| compound | system | method | remark | solute segregation energy to the lowest-energy site from a substitutional site in bulk Mo (negative if bound) [eV] |
|---|---|---|---|---|
| bromine solute at the Σ5 (310)[001] coincidence-site-lattice symmetric tilt boundary in bcc molybdenum | solute concentration at the boundary of 1 atom/0.78 nm² | PBEsol | the same calculation in r2SCAN missed its lab check | -1.25 |